Computed values

* cubic Y2O3 (Ia-3), Al on Y's site next to Al on Y's site, charge -1, spin 1/2, on the Y site with 6 O at a mean 2.28 Å and the Y site with 6 O at a mean 2.28 Å, about C1 symmetry, nucleus: Y with 6 O at 2.24 to 2.39 Å, 3.83 Å from the atom with the most spin: PBEsol on HSE06 geometries (remark: hardly checked against measurements for such a metal; the orbital term is left out, and may be large; the isotropic part lacks core polarization) isotropic HFCC of ⁸⁹Y -21.0 MHz, ⁸⁹Y dipolar hyperfine coupling constant T (A∥ = A_iso + 2T) -2.10 MHz